Computed values

Calculations on ScPtAg (I4mm) with rev-vdW-DF2 yield a heat of formation of -0.74 eV per atom. With DFT (PBEsol), we obtain for Pt2Au (Fmmm, No. 69) a cell volume per atom of 15.7 Å³ per atom. Calculations on LaCu2AsP (I4mm, No. 107) (at the lattice parameters of LaRu2AsP) with r2SCAN meta-GGA yield an average nearest-neighbour interatomic distance of 2.550 Å and a Cu-site bond length averaged over the 4 nearest neighbours of 2.426 Å. With r2SCAN meta-GGA, we obtain for SrPdZnGa (Cm) a cell volume per atom of 22.8 Å³ per atom.